Within DFT-PBEsol, Pd4AgGa in Cmmm is found to have a ΔE_f of -0.30 eV atom⁻¹. Co2Cu2Ni in P-1 (P-1 order with 61% unlike pairs) was studied in MACE-MPA-0 (machine-learned potential), where its ΔE_f equals 0.10 eV atom⁻¹. Ir21B6Sn2 in Fm-3m was studied in MACE-MPA-0 (machine-learned potential), where its ΔE_f equals -0.05 eV atom⁻¹. Within vdW-DF3-opt2, CSi₄ in I4₁/amd, No. 141 (remark: doubtful: it includes the strain energy of another functional's geometry) is found to have a ΔE_f of 0.24 eV atom⁻¹.